Calculated properties

Crystal; System; Functional; Remark; Electronic reaction energy [eV]; Reaction free energy with each gas at 1 bar (200 °C) [eV]; Reaction free energy with each gas at 1 bar (300 °C) [eV]; Reaction free energy with each gas at 1 bar (400 °C) [eV]
reaction Ni(iPr-dad)2(g) + 2 (CH3)3CNH2(g) → Ni(s) + 6 CH3CH(CH3)NCH2(g); iPr-dad: 1,4-diisopropyl-1,4-diazabutadiene; rev-vdW-DF2; this method missed its lab check, putting depositions too far uphill; 4.09; 0.89; 0.30; -0.28